crystal & symmetry & functional & result \\
\hline
Cs$_{2}$PoSe$_{3}$ & #8 & r2SCAN+rVV10 & density 5.29 g/cm³; energy above competing phases 7 meV/atom; cohesive energy 2.88 eV/atom \\
Cs$_{2}$LiSbS$_{4}$ & #121 & r2SCAN+rVV10 & hydrostatic piezoelectric coefficient 0.0 pC/N; largest piezoelectric shear coefficient 38.8 pC/N; largest coupling of a shear thickness vibration 8.6 % \\